Calculated properties

ZnInGaO4 (R3m), vacancy on O's site, ordered model, (1 Ga + 3 In)-coordinated O site, charge +2, no free-carrier scattering, 1e20 defects/cm³, averaged over directions / r2SCAN + T-matrix and Boltzmann transport (remark: this method missed its lab check on dopants that give free carriers; the defect's scattering is probably a little low; the real, disordered material conducts heat much less well; a lower structure may have been missed; this charge state may not be the stable one) / κph at 300 K for a 20 nm phonon-boundary scattering length: 4.95 W m-1 K-1 / κph at 300 K for a 100 nm phonon-boundary scattering length: 8.38 W m-1 K-1 / κph at 300 K for a 1000 nm phonon-boundary scattering length: 14.2 W m-1 K-1
reaction N2* → 2 N* on Si-terminated hexagonal MoSi2(10-11) / rev-vdW-DF2 (remark: this method missed its lab check; the surface itself rearranges) / forward barrier Ea,fwd, referenced to the adsorbed reactant: 0.69 eV
La2Ni2In (Pbam), r2SCAN structure, axes c < a < b / r2SCAN + spin-orbit coupling / specific Sharvin conductance, (111) plane: 0.397 ×10¹⁵ S/m²
an antiparallel bilayer of PtS2 on HfS2 midway between AbC AcB and AbC BaC stacking, sites lettered from the bottom, anions in capitals, strained to a common lattice / rev-vdW-DF2 (remark: not checked against measurements) / potential step (top vacuum minus bottom vacuum): -78.1 mV
Si surface vacancy on FeB-structured HfSi(110) with mixed Hf–Si termination, non-reconstructed surface / RPBE (remark: the same calculation in r2SCAN missed its lab check on pure metals' adatoms; a lower path may exist; uses lower magnetic states in which it wasn't relaxed; another, rearranged cut of this plane is lower; this ideal face wouldn't be stable in equilibrium) / energy barrier to migration parallel to [001]: 2.29 eV / effective diffusion barrier along [001], formation energy plus migration barrier, stoichiometric crystal at 300 °C: 4.38 eV / migration barrier across [001]: 2.45 eV / E_f + Em, diffusion ⊥ [001], stoichiometric, 300 °C: 4.53 eV
individual Mo adatom on top of the second pseudomorphic Mo layer on Ta(110) / transition-state theory on PBEsol with r2SCAN+rVV10's prefactor (remark: not checked against measurements; the added element's arrangement is assumed) / hop frequency per pathway in the easiest direction at 25 °C: 25 s⁻¹ / hop frequency per pathway in the easiest direction at 100 °C: 3600 s⁻¹ / hop frequency per pathway in the easiest direction at 250 °C: 1.1e+06 s⁻¹ / hop frequency per pathway in the easiest direction at 400 °C: 2.5e+07 s⁻¹
amorphous SiO2 with 4.1×10¹⁴ OH/cm², reaction O-H* + SiH2I2 → O-SiH2I* + HI, 1.45 nm² supercell, gas pressure 10 Pa / transition-state theory on optB88-vdW//r2SCAN+rVV10 (remark: r2SCAN+rVV10 missed its lab check on sticking probabilities; one patch of a glass that a learned potential made; the slab has a lower form) / activation energy for reaction out of the adsorbed state from the Arrhenius equation at 250 °C: 0.99 eV / base-10 logarithm of the unimolecular rate constant from the adsorbed state in s⁻¹ at 250 °C: 2.0 / base-10 logarithm of the reverse rate coefficient in s⁻¹ at 250 °C: 1.9 / log10 of the reaction probability at 250 °C: -7.1
Mo_4 supported on CH3-passivated Si(111), every top-layer Si atom capped by a single CH3, unreacted with the surface / r2SCAN+rVV10 (remark: this method missed its lab check; may include a change of the surface itself; rests on an intact structure that is metastable against reacting with the surface) / energy of the heaped or upright form less the flat-lying form: -0.25 eV
gaseous SnF4(SMe2), name: (dimethyl sulfide)tetrafluorotin / ωB97M-V without VV10//ωB97X-D3(BJ) (remark: not checked against measurements) / mean static electronic polarizability ⟨α⟩: 12.1 Å3
•N≡Ga3 center near the Si3N4 interface with polar GaN surfaces, 0.9 Å into the GaN from interface 2, the N face, (000-1), of GaN against Si3N4, total charge 0, reaction: N• + H2 → N-H + H / LC-ωPBE (remark: one path at one site in one model; the released atom ends up bonded, not free; an end point may not be fully relaxed; the path dips below its end; not checked against measurements) / energy difference between final and initial states, E_f − Ei: -0.58 eV
the reaction MoOCl4* + H* → MoOCl3* + HCl* on Si-terminated Mo5Si3(110) / optB88-vdW//rev-vdW-DF2 (remark: this method puts whole depositions too far uphill; a bond is so stretched that an adsorbate may be little more than its pieces) / reaction energy at infinite separation of the adsorbed species: 0.69 eV
pseudomorphic Fe/Pt(111), 1 atomic layer / r2SCAN+rVV10 (remark: the slab's magnetism may be an artefact) / work function Φ: 4.69 eV / shortest interfacial bond length to substrate Pt: 2.59 Å / QTAIM (Bader) charge per atom of the first layer: 0.36 e / size of the outermost atomic layer's Hirshfeld spin moment, per atom: 3.16 μB / surface d-band center vs. EF, top layer: -1.44 eV
HCl adsorbed on the Ru(0001) surface precovered with 6.9 × 10^14 Cl atoms/cm², in-plane cell area 1.02 nm² / RPBE//rev-vdW-DF2 (remark: the same calculation in rev-vdW-DF2 missed its lab check on clean surfaces; an adsorbed state may be short-lived; it binds differently on the clean surface) / coverage-induced change in adsorption energy from the clean surface (positive if weaker): -0.10 eV
amorphous In-Zn-O with In:Zn = 2:1, O atom (bonded to 3 In and 1 Zn; 3.80 Å from the defect) at interstitial H (charge -1; as H on metal; nearest metals In at 1.8 Å, In at 2.1 Å, In at 2.7 Å, Zn at 3.1 Å and Zn at 3.4 Å) / r²SCAN (remark: not checked against measurements; a learned potential made the glass; usually not the lowest form at this charge; without the cell's charged background, about 0.2 eV higher per unit of positive charge; with the core hole its sign may differ) / O 1s binding energy shift in the initial-state approximation, relative to the O mean in the pristine film: -0.07 eV / initial-state O 1s core-level shift (CLS) from the same atom's binding energy in the pristine structure: -0.07 eV
HfI4 + Al(CH3)3 → Hf(CH3)I3 + Al(CH3)2I (gas-phase ligand exchange) / transition-state theory with Eckart tunneling on ωB97M-V//ωB97X-D3(BJ) (remark: not checked against measurements; a lower saddle may exist; one step's saddle wasn't found in DFT; overstated, as the saddle lies below the reactants) / log10 P_rxn (per collision, T = 100 °C, high-pressure limit): -5.3 / log10 P_rxn (per collision, T = 200 °C, high-pressure limit): -5.3 / log10 P_rxn (per collision, T = 300 °C, high-pressure limit): -5.2 / log10 P_rxn (per collision, T = 400 °C, high-pressure limit): -5.1
Ir (Fm-3m), cleavage on the (100) plane, cut between atomic planes 1.92 Å apart / r²SCAN / rigid-body separation energy E_sep at a crack opening of 0.15 Å: 0.221 J/m^2 / rigid-body separation energy E_sep at a crack opening of 0.3 Å: 0.760 J/m^2 / rigid-body separation energy E_sep at a crack opening of 0.45 Å: 1.445 J/m^2 / rigid-body separation energy E_sep at a crack opening of 0.52 Å: 1.784 J/m^2 / rigid-body separation energy E_sep at a crack opening of 0.6 Å: 2.172 J/m^2 / rigid-body separation energy E_sep at a crack opening of 0.8 Å: 3.089 J/m^2